{"formula": "amorphous In-Ga mixed oxide with a molar In-to-Ga ratio of 3:1", "case": "O atom (of a hydroxyl; neighbours Ga at 2.00 Å (which has 6 O), In at 2.14 Å (6 O); H at 0.979 Å; 0.98 Å from the defect) at interstitial H (charge +1; as a hydroxyl; nearest metals Ga at 2.5 Å, In at 2.5 Å, Ga at 2.7 Å, In at 2.7 Å and Ga at 3.0 Å)", "xc": "LAK with a full core hole on r2SCAN geometries", "remark": "such values missed their lab check; a learned potential made the glass; includes a lasting rearrangement of the glass", "shift of the onset of the O K-edge absorption (relative to the same atom without the defect) [eV]": 1.81, "shift of the centroid of the O K-edge absorption (relative to the same atom without the defect) [eV]": 0.67}
{"formula": "amorphous indium gallium zinc oxide with an atomic ratio of In:Ga:Zn = 2:1:3", "case": "O atom (neighbours Zn at 1.98 Å (which has 4 O), Zn at 2.00 Å (5 O), Zn at 2.08 Å (4 O), In at 2.18 Å (5 O); 2.71 Å from the defect) at an O vacancy (charge +2; the missing O was bonded to 2 In and 1 Zn; nearest metals Zn at 2.3 Å, In at 2.3 Å, In at 2.8 Å, In at 3.1 Å and In at 3.2 Å)", "xc": "r2SCAN with a full core hole", "remark": "such values missed their lab check; a learned potential made the glass", "shift of the onset of the O K-edge absorption (relative to the same atom without the defect) [eV]": -0.33, "shift of the centroid of the O K-edge absorption (relative to the same atom without the defect) [eV]": 0.13}
{"formula": "amorphous Ga2O3", "case": "O atom (neighbours Ga at 1.85 Å (which has 5 O), Ga at 1.89 Å (4 O), Ga at 1.90 Å (5 O); 2.39 Å from the defect) at an O vacancy (charge +2; the missing O was bonded to 4 Ga; nearest metals Ga at 2.0 Å, Ga at 2.1 Å, Ga at 2.5 Å, Ga at 2.7 Å and Ga at 3.1 Å)", "xc": "r2SCAN with half a core hole", "remark": "such values missed their lab check; a learned potential made the glass", "shift of the onset of the O K-edge absorption (relative to the same atom without the defect) [eV]": 0.46, "shift of the centroid of the O K-edge absorption (relative to the same atom without the defect) [eV]": 0.27}
{"formula": "amorphous Ga-Zn mixed oxide with a molar Ga-to-Zn ratio of 1:2", "case": "O atom (neighbours Ga at 1.89 Å (which has 3 O), Ga at 1.89 Å (5 O), Zn at 1.96 Å (4 O); 3.18 Å from the defect) at an O vacancy (charge 0; the missing O was bonded to 2 Ga and 1 Zn; nearest metals Zn at 1.5 Å, Ga at 1.9 Å, Ga at 2.4 Å, Ga at 2.9 Å and Zn at 3.2 Å)", "xc": "r2SCAN with a full core hole", "remark": "such values missed their lab check; a learned potential made the glass; includes a lasting rearrangement of the glass", "shift of the onset of the O K-edge absorption (relative to the same atom without the defect) [eV]": -0.61, "shift of the centroid of the O K-edge absorption (relative to the same atom without the defect) [eV]": 0.12}
{"formula": "amorphous indium gallium zinc oxide with an atomic ratio of In:Ga:Zn = 1:1:2", "case": "O atom (of a hydroxyl; neighbours Zn at 2.03 Å (which has 4 O), Zn at 2.11 Å (5 O), In at 2.18 Å (6 O); H at 0.983 Å; 0.98 Å from the defect) at interstitial H (charge +1; as a hydroxyl; nearest metals In at 2.5 Å, Zn at 2.5 Å, Zn at 2.5 Å, Ga at 2.9 Å and In at 3.2 Å)", "xc": "r2SCAN with half a core hole", "remark": "such values missed their lab check; a learned potential made the glass", "shift of the onset of the O K-edge absorption (relative to the same atom without the defect) [eV]": 2.29, "shift of the centroid of the O K-edge absorption (relative to the same atom without the defect) [eV]": 1.04}
{"formula": "amorphous indium gallium zinc oxide with an atomic ratio of In:Ga:Zn = 1:2:1", "case": "O atom (of a hydroxyl; neighbours Ga at 1.99 Å (which has 5 O), Zn at 2.25 Å (4 O), In at 2.28 Å (6 O); H at 1.003 Å; 1.0 Å from the defect) at interstitial H (charge +1; as a hydroxyl; nearest metals Zn at 2.3 Å, In at 2.4 Å, Ga at 2.6 Å, In at 2.6 Å and Ga at 2.8 Å)", "xc": "r2SCAN with a full core hole", "remark": "such values missed their lab check; a learned potential made the glass", "shift of the onset of the O K-edge absorption (relative to the same atom without the defect) [eV]": 1.50, "shift of the centroid of the O K-edge absorption (relative to the same atom without the defect) [eV]": 0.87}
{"formula": "amorphous In-Ga-Zn oxide (In:Ga:Zn = 3:2:1)", "case": "O atom (neighbours Ga at 1.84 Å (which has 4 O), Zn at 2.14 Å (6 O), In at 2.27 Å (5 O), In at 2.31 Å (6 O); 3.29 Å from the defect) at an O vacancy (charge +2; the missing O was bonded to 2 In, 1 Ga and 1 Zn; nearest metals Zn at 2.5 Å, In at 2.8 Å, Ga at 2.8 Å, In at 3.3 Å and In at 3.5 Å)", "xc": "r2SCAN with half a core hole", "remark": "such values missed their lab check; a learned potential made the glass; includes a lasting rearrangement of the glass", "shift of the onset of the O K-edge absorption (relative to the same atom without the defect) [eV]": 0.04, "shift of the centroid of the O K-edge absorption (relative to the same atom without the defect) [eV]": 0.08}
{"formula": "amorphous InGaZnO₄ cooled from the melt at 3 K/ps", "case": "hydroxyl's O at interstitial H (charge +1)", "xc": "LAK with a full core hole on r2SCAN geometries", "remark": "such values missed their lab check; a learned potential made the glass; some sites include a lasting rearrangement of the glass", "shift of the onset of the O K-edge absorption (relative to the same atom without the defect, mean over the 3 sites where it's bonded to 2 In) [eV]": 1.98, "shift of the onset of the O K-edge absorption (relative to the same atom without the defect, mean over the 5 sites where it's bonded to 2 In and 1 Zn) [eV]": 2.01, "shift of the onset of the O K-edge absorption (relative to the same atom without the defect, mean over the 4 sites where it's bonded to 1 In and 1 Ga) [eV]": 2.09, "shift of the onset of the O K-edge absorption (relative to the same atom without the defect, mean over the 3 sites where it's bonded to 1 In, 1 Ga and 1 Zn) [eV]": 1.48, "shift of the onset of the O K-edge absorption (relative to the same atom without the defect, mean over the 3 sites where it's bonded to 1 In and 1 Zn) [eV]": 1.60, "shift of the onset of the O K-edge absorption (relative to the same atom without the defect, mean over the 4 sites where it's bonded to 1 In and 2 Zn) [eV]": 1.87}
{"formula": "amorphous In-Ga mixed oxide with a molar In-to-Ga ratio of 1:1", "case": "O atom (neighbours In at 2.05 Å (which has 4 O), In at 2.16 Å (5 O), In at 2.31 Å (6 O), In at 2.35 Å (6 O); 2.18 Å from the defect) at an O vacancy (charge +2; the missing O was bonded to 3 In and 1 Ga; nearest metals In at 2.4 Å, In at 2.4 Å, Ga at 2.5 Å, In at 2.6 Å and Ga at 3.1 Å)", "xc": "r2SCAN with half a core hole", "remark": "such values missed their lab check; a learned potential made the glass; includes a lasting rearrangement of the glass", "shift of the onset of the O K-edge absorption (relative to the same atom without the defect) [eV]": 0.05, "shift of the centroid of the O K-edge absorption (relative to the same atom without the defect) [eV]": -0.49}
{"formula": "a-In₂O₃", "case": "O atom (of a hydroxyl; neighbours In at 2.10 Å (which has 5 O), In at 2.27 Å (6 O); H at 0.981 Å; 0.98 Å from the defect) at interstitial H (charge +1; as a hydroxyl; nearest metals In at 2.6 Å, In at 2.6 Å, In at 2.6 Å, In at 2.7 Å and In at 2.8 Å)", "xc": "r2SCAN with a full core hole", "remark": "such values missed their lab check; a learned potential made the glass", "shift of the onset of the O K-edge absorption (relative to the same atom without the defect) [eV]": 1.70, "shift of the centroid of the O K-edge absorption (relative to the same atom without the defect) [eV]": 1.14}
{"formula": "amorphous Ga-Zn mixed oxide with a molar Ga-to-Zn ratio of 2:1", "case": "O atom (of a hydroxyl; neighbours Ga at 1.88 Å (which has 5 O), Zn at 1.90 Å (4 O); H at 0.989 Å; 0.99 Å from the defect) at interstitial H (charge +1; as a hydroxyl; nearest metals Ga at 2.4 Å, Zn at 2.5 Å, Zn at 2.6 Å, Ga at 2.7 Å and Ga at 3.0 Å)", "xc": "LAK with a full core hole on r2SCAN geometries", "remark": "such values missed their lab check; a learned potential made the glass; includes a lasting rearrangement of the glass", "shift of the onset of the O K-edge absorption (relative to the same atom without the defect) [eV]": 1.46, "shift of the centroid of the O K-edge absorption (relative to the same atom without the defect) [eV]": 1.18}
{"formula": "amorphous Ga-Zn mixed oxide with a molar Ga-to-Zn ratio of 1:5", "case": "O atom (neighbours Ga at 1.84 Å (which has 4 O), Zn at 1.90 Å (3 O), Zn at 1.95 Å (4 O); 2.86 Å from the defect) at an O vacancy (charge 0; the missing O was bonded to 4 Zn; nearest metals Zn at 1.6 Å, Zn at 1.7 Å, Zn at 1.7 Å, Zn at 2.0 Å and Zn at 3.1 Å)", "xc": "r2SCAN with a full core hole", "remark": "such values missed their lab check; a learned potential made the glass", "shift of the onset of the O K-edge absorption (relative to the same atom without the defect) [eV]": -0.21, "shift of the centroid of the O K-edge absorption (relative to the same atom without the defect) [eV]": -0.02}
{"formula": "amorphous indium gallium zinc oxide with an atomic ratio of In:Ga:Zn = 1:3:2", "case": "O atom (neighbours Ga at 1.80 Å (which has 4 O), Ga at 1.86 Å (4 O), Zn at 2.05 Å (5 O); 3.01 Å from the defect) at an O vacancy (charge 0; the missing O was bonded to 1 In and 2 Ga; nearest metals Ga at 1.8 Å, In at 1.8 Å, Ga at 2.8 Å, Ga at 3.3 Å and Zn at 3.3 Å)", "xc": "r2SCAN with half a core hole", "remark": "such values missed their lab check; a learned potential made the glass", "shift of the onset of the O K-edge absorption (relative to the same atom without the defect) [eV]": -0.56, "shift of the centroid of the O K-edge absorption (relative to the same atom without the defect) [eV]": 0.46}
{"formula": "amorphous In-Zn oxide (In:Zn = 2:1)", "case": "O atom (neighbours In at 2.10 Å (which has 4 O), In at 2.11 Å (5 O), In at 2.17 Å (5 O); 1.89 Å from the defect) at an O vacancy (charge +2; the missing O was bonded to 2 In and 1 Zn; nearest metals In at 2.4 Å, Zn at 2.6 Å, In at 2.8 Å, In at 3.0 Å and In at 3.1 Å)", "xc": "r2SCAN with half a core hole", "remark": "such values missed their lab check; a learned potential made the glass", "shift of the onset of the O K-edge absorption (relative to the same atom without the defect) [eV]": -0.29, "shift of the centroid of the O K-edge absorption (relative to the same atom without the defect) [eV]": -0.06}
{"formula": "amorphous In-Ga mixed oxide with a molar In-to-Ga ratio of 1:2", "case": "O atom (neighbours Ga at 1.90 Å (which has 5 O), In at 2.04 Å (6 O), In at 2.07 Å (5 O); 3.62 Å from the defect) at an O vacancy (charge 0; the missing O was bonded to 1 In and 2 Ga; nearest metals Ga at 1.4 Å, Ga at 2.0 Å, In at 2.1 Å, Ga at 3.4 Å and Ga at 3.4 Å)", "xc": "LAK with a full core hole on r2SCAN geometries", "remark": "such values missed their lab check; a learned potential made the glass", "shift of the onset of the O K-edge absorption (relative to the same atom without the defect) [eV]": -0.26, "shift of the centroid of the O K-edge absorption (relative to the same atom without the defect) [eV]": 0.44}
{"formula": "amorphous indium gallium zinc oxide with an atomic ratio of In:Ga:Zn = 3:1:2", "case": "O atom (neighbours Ga at 1.90 Å (which has 4 O), Zn at 1.98 Å (4 O), In at 2.13 Å (5 O); 1.72 Å from the defect) at an O vacancy (charge +2; the missing O was bonded to 3 In and 1 Ga; nearest metals Ga at 2.2 Å, In at 2.3 Å, In at 2.4 Å, In at 2.5 Å and Zn at 3.2 Å)", "xc": "r2SCAN with half a core hole", "remark": "such values missed their lab check; a learned potential made the glass", "shift of the onset of the O K-edge absorption (relative to the same atom without the defect) [eV]": -0.19, "shift of the centroid of the O K-edge absorption (relative to the same atom without the defect) [eV]": -0.85}
{"formula": "amorphous indium gallium zinc oxide with an atomic ratio of In:Ga:Zn = 3:1:1", "case": "O atom (of a hydroxyl; neighbours Zn at 2.02 Å (which has 4 O), In at 2.19 Å (6 O), In at 2.35 Å (6 O); H at 0.990 Å; 0.99 Å from the defect) at interstitial H (charge +1; as a hydroxyl; nearest metals Zn at 2.3 Å, In at 2.6 Å, In at 2.6 Å, In at 2.6 Å and In at 3.0 Å)", "xc": "LAK with a full core hole on r2SCAN geometries", "remark": "such values missed their lab check; a learned potential made the glass; the structure isn't a minimum in HSE06; includes a lasting rearrangement of the glass", "shift of the onset of the O K-edge absorption (relative to the same atom without the defect) [eV]": 2.20, "shift of the centroid of the O K-edge absorption (relative to the same atom without the defect) [eV]": 1.19}
{"formula": "amorphous In-Zn mixed oxide with a molar In-to-Zn ratio of 1:3", "case": "O atom (of a hydroxyl; neighbours Zn at 1.97 Å (which has 4 O), Zn at 2.07 Å (4 O), In at 2.27 Å (5 O); H at 0.969 Å; 0.97 Å from the defect) at interstitial H (charge +1; as a hydroxyl; nearest metals Zn at 2.4 Å, Zn at 2.5 Å, Zn at 2.7 Å, In at 2.8 Å and Zn at 3.0 Å)", "xc": "r2SCAN with a full core hole", "remark": "such values missed their lab check; a learned potential made the glass", "shift of the onset of the O K-edge absorption (relative to the same atom without the defect) [eV]": 1.70, "shift of the centroid of the O K-edge absorption (relative to the same atom without the defect) [eV]": 0.98}
{"formula": "amorphous In-Zn mixed oxide with a molar In-to-Zn ratio of 1:1", "case": "O atom (neighbours Zn at 2.03 Å (which has 4 O), In at 2.18 Å (4 O), In at 2.42 Å (5 O), In at 2.42 Å (6 O); 2.07 Å from the defect) at an O vacancy (charge +2; the missing O was bonded to 1 In and 2 Zn; nearest metals Zn at 2.0 Å, Zn at 2.1 Å, In at 2.2 Å, Zn at 3.4 Å and Zn at 3.6 Å)", "xc": "r2SCAN with half a core hole", "remark": "such values missed their lab check; a learned potential made the glass", "shift of the onset of the O K-edge absorption (relative to the same atom without the defect) [eV]": -1.11, "shift of the centroid of the O K-edge absorption (relative to the same atom without the defect) [eV]": -0.91}
{"formula": "amorphous In-Ga mixed oxide with a molar In-to-Ga ratio of 1:5", "case": "O atom (of a hydroxyl; neighbours Ga at 1.89 Å (which has 4 O), Ga at 2.00 Å (5 O); H at 0.967 Å; 0.97 Å from the defect) at interstitial H (charge +1; as a hydroxyl; nearest metals Ga at 2.5 Å, Ga at 2.5 Å, Ga at 2.7 Å, Ga at 2.8 Å and Ga at 3.1 Å)", "xc": "r2SCAN with a full core hole", "remark": "such values missed their lab check; a learned potential made the glass", "shift of the onset of the O K-edge absorption (relative to the same atom without the defect) [eV]": 1.29, "shift of the centroid of the O K-edge absorption (relative to the same atom without the defect) [eV]": 0.70}
{"formula": "amorphous Ga-Zn mixed oxide with a molar Ga-to-Zn ratio of 5:1", "case": "O atom (neighbours Ga at 1.86 Å (which has 4 O), Ga at 1.87 Å (4 O), Zn at 1.97 Å (4 O); 2.23 Å from the defect) at an O vacancy (charge +2; the missing O was bonded to 2 Ga and 1 Zn; nearest metals Ga at 2.0 Å, Zn at 2.4 Å, Ga at 2.9 Å, Ga at 3.0 Å and Ga at 3.1 Å)", "xc": "r2SCAN with half a core hole", "remark": "such values missed their lab check; a learned potential made the glass; includes a lasting rearrangement of the glass", "shift of the onset of the O K-edge absorption (relative to the same atom without the defect) [eV]": 0.25, "shift of the centroid of the O K-edge absorption (relative to the same atom without the defect) [eV]": -0.05}
{"formula": "amorphous indium gallium zinc oxide with an atomic ratio of In:Ga:Zn = 1:4:1", "case": "O atom (neighbours Ga at 1.83 Å (which has 4 O), Ga at 1.85 Å (4 O), In at 2.24 Å (5 O); 2.34 Å from the defect) at an O vacancy (charge +2; the missing O was bonded to 2 Ga and 1 Zn; nearest metals Ga at 2.1 Å, Ga at 2.4 Å, Ga at 2.8 Å, Ga at 3.0 Å and Zn at 3.2 Å)", "xc": "r2SCAN with half a core hole", "remark": "such values missed their lab check; a learned potential made the glass", "shift of the onset of the O K-edge absorption (relative to the same atom without the defect) [eV]": 0.49, "shift of the centroid of the O K-edge absorption (relative to the same atom without the defect) [eV]": -0.19}
{"formula": "amorphous In-Zn mixed oxide with a molar In-to-Zn ratio of 5:1", "case": "O atom (of a hydroxyl; neighbours In at 2.13 Å (which has 6 O), In at 2.29 Å (5 O), In at 2.36 Å (6 O); H at 0.968 Å; 0.97 Å from the defect) at interstitial H (charge +1; as a hydroxyl; nearest metals In at 2.5 Å, In at 2.6 Å, In at 2.7 Å, In at 2.8 Å and In at 3.2 Å)", "xc": "r2SCAN with half a core hole", "remark": "such values missed their lab check; a learned potential made the glass", "shift of the onset of the O K-edge absorption (relative to the same atom without the defect) [eV]": 1.87, "shift of the centroid of the O K-edge absorption (relative to the same atom without the defect) [eV]": 1.42}
{"formula": "amorphous indium gallium zinc oxide with an atomic ratio of In:Ga:Zn = 5:1:6", "case": "O atom (of a hydroxyl; neighbours In at 2.12 Å (which has 5 O), In at 2.14 Å (5 O), In at 2.63 Å (6 O); H at 0.991 Å; 0.99 Å from the defect) at interstitial H (charge +1; as a hydroxyl; nearest metals Ga at 2.6 Å, In at 2.7 Å, In at 2.8 Å, In at 2.9 Å and Zn at 3.3 Å)", "xc": "r2SCAN with half a core hole", "remark": "such values missed their lab check; a learned potential made the glass", "shift of the onset of the O K-edge absorption (relative to the same atom without the defect) [eV]": 2.13, "shift of the centroid of the O K-edge absorption (relative to the same atom without the defect) [eV]": 1.75}
{"formula": "amorphous In-Ga-Zn oxide (In:Ga:Zn = 2:3:1)", "case": "O atom (neighbours Ga at 1.86 Å (which has 4 O), In at 2.04 Å (5 O), In at 2.31 Å (5 O); 1.98 Å from the defect) at an O vacancy (charge +2; the missing O was bonded to 1 In and 2 Ga; nearest metals Ga at 2.2 Å, In at 2.2 Å, Ga at 2.8 Å, Zn at 3.0 Å and In at 3.1 Å)", "xc": "r2SCAN with half a core hole", "remark": "such values missed their lab check; a learned potential made the glass", "shift of the onset of the O K-edge absorption (relative to the same atom without the defect) [eV]": -0.48, "shift of the centroid of the O K-edge absorption (relative to the same atom without the defect) [eV]": -0.21}
{"formula": "amorphous indium gallium zinc oxide with an atomic ratio of In:Ga:Zn = 1:3:6", "case": "O atom (of a hydroxyl; neighbours Ga at 1.93 Å (which has 4 O), Zn at 2.09 Å (4 O); H at 0.971 Å; 0.97 Å from the defect) at interstitial H (charge +1; as a hydroxyl; nearest metals Ga at 2.5 Å, Zn at 2.6 Å, In at 3.0 Å, Zn at 3.0 Å and Zn at 3.1 Å)", "xc": "r2SCAN with a full core hole", "remark": "such values missed their lab check; a learned potential made the glass", "shift of the onset of the O K-edge absorption (relative to the same atom without the defect) [eV]": 1.78, "shift of the centroid of the O K-edge absorption (relative to the same atom without the defect) [eV]": 0.89}